Computed values

Calculations on the initial uptake of tetrakis(ethylmethylamido)hafnium with no inhibitor on clean (0001) surface of cobalt in comparison with amorphous SiO₂ bearing 4.1 OH per square nanometer (precursor supplied at 10 Pa) with transition-state theory on r2SCAN+rVV10 (no better than guessing on published processes) (remark: this method missed its lab check on sticking probabilities; first steps on ideal surfaces, not a film's selectivity; one patch of a glass that a learned potential made; the slab has a lower form; this approach missed its lab check on selectivity; uptake on Co(0001) may be too high; uptake on SiO2 may be too high) yield a decadic logarithm of the uptake rate ratio r(Co(0001))/r(SiO₂) at 150 °C of 0.0, a decadic logarithm of the uptake rate ratio r(Co(0001))/r(SiO₂) at 250 °C of 0.0 and a decadic logarithm of the uptake rate ratio r(Co(0001))/r(SiO₂) at 350 °C of 0.0.